Compound, Symmetry, Case, Method, (2−/3−) charge transition level above the VBM [eV], (2−/3−) charge transition level below the CBM [eV]
orthorhombic Te2SeO7, Pmn21, Te-site Mn, DD-RSH-CAM, 5.70, 0.16